Simulation summary

Within DFT (PBEsol), polar orthorhombic zirconium dioxide (uniaxial [001] strain of +2.4%) is found to have a strain-induced change in total energy of 6.043 meV/atom and a uniaxial normal stress (compression negative) of 7.512 GPa. tetragonal scandium aluminate in No. 140 was studied in DFT (PBEsol) (remark: doubtful), where its hole effective mass (harmonic mean over directions) equals 1.105 m_0. Within PET-OMAD-S (machine-learned potential), WHfS4 in Cmmm is found to have a min. optical phonon freq. at Γ (imag. as negative) of 51.55 cm-1. cubic MnZnCo4S8 in No. 216 was studied in PET-OMat-S (machine-learned potential), where its min. optical phonon freq. at Γ (imag. as negative) equals 134.0 cm-1. trigonal Zn3In2Te6 in No. 156 was studied in PBE+D3(BJ), where its min. optical phonon freq. at Γ (imag. as negative) equals 14.73 cm-1. Within DFT (PBE), Ge2CO6 in C222 (at 2.5 GPa) is found to have a theoretical smallest valence-to-conduction band gap at the same k-point of 3.377 eV. trigonal ordered Cd0.25Zn0.75S in No. 156 (+2% biaxial (0001) strain at constant perpendicular cell length) was studied in PET-OMAD-S (machine-learned potential), where its strain-induced change in total energy equals 7.867 meV/atom and its average in-plane stress (tensile positive) equals 2.963 GPa. Within AM05, Sn3Si in P3m1 is found to have a theoretical Eg of 0.00 eV. rhombohedral ordered Al1.5Ga0.5Se3 in No. 146 was studied in WC, where its theoretical Eg equals 0.60 eV. Within DFT (PBE), Zn2SeTe in P3m1 is found to have a hole effective mass (harmonic mean over directions) of 0.224 m_0. Within DFT (PBEsol), TaVO5 in P2/m (remark: doubtful) is found to have a hole effective mass (harmonic mean over directions) of 2.249 m_0. tetragonal TaCuCoAl in No. 99 was studied in DFT (PBEsol), where its bulk modulus equals 188 GPa. Within DFT (PBEsol), cubic Sr2AlBiO6 in No. 225 (under 3 GPa) is found to have an average electron effective mass of 0.19 m_0. Within DFT (PBE), hexagonal K6ZnS4 in No. 186 (uniaxial [11-20] strain of +1.5%) is found to have an average electron effective mass of 0.35 m_0. tetragonal Cd5S2SeTe2 in No. 119 was studied in PET-OMAD-S (machine-learned potential), where its mean atomic volume equals 29.0 Å³ per atom. hexagonal niobium mononitride in No. 186 was studied in DFT (PBEsol), where its density of states N(E) averaged over approximately EF ± 0.2 eV equals 0.288 states/eV per atom and its Fermi velocity averaged over the Fermi surface equals 3.279 10⁵ m/s. Within DFT (LDA), hexagonal gallium(III) nitride is found to have a total (electronic + ionic) dielectric constant of 10.0. Experimentally, GaN (P63mc) has a static permittivity of 9 (300 K). w-BN in P63mc was studied in GW (G0W0 from PBE), where its theoretical Eg equals 6.72 eV. As measured, BN (hexagonal (α-BN), P63/mmc) has a band gap of 6.0 eV (approximate). rhombohedral GeSi11 in No. 146 was studied in DFT (LDA), where its GH equals 61.72 GPa, its Hill Young's modulus EH equals 152.1 GPa, its single-crystal elastic constant C11 equals 188.1 GPa, its single-crystal elastic constant C12 equals 54.16 GPa and its single-crystal elastic constant C13 equals 38.55 GPa. Within DFT (r2SCAN), monoclinic Al2Ga2P3As in No. 6 is found to have a hole effective mass (harmonic mean over directions) of 0.325 m_0. Within DFT (PBEsol), orthorhombic Al4O5 in No. 63 (under 10 GPa) is found to have a unit-cell edge length a of 2.953 Å, a lattice constant b of 9.852 Å, a c of 11.91 Å, a mass per unit volume of 3.602 g/cm³, an average nearest-neighbor distance of 1.801 Å and a d_min(Al–first shell) of 1.743 Å. rhombohedral YLuO3 in No. 161 (uniaxial [11-20] strain of -1.5%) was studied in DFT (PBE) (remark: doubtful: it includes the strain energy of another functional's geometry), where its strain-induced change in total energy equals 3.342 meV/atom. Within DFT (r2SCAN), cubic cadmium selenide in No. 216 is found to have a bulk modulus of 52 GPa. Experiment gives CdSe (P63mc) a bulk modulus of 53 GPa. orthorhombic MnPtPd2Co4 in No. 47 was studied in MACE-MPA-0 (machine-learned potential), where its GH equals 85.79 GPa and its Hill Young's modulus EH equals 220.9 GPa.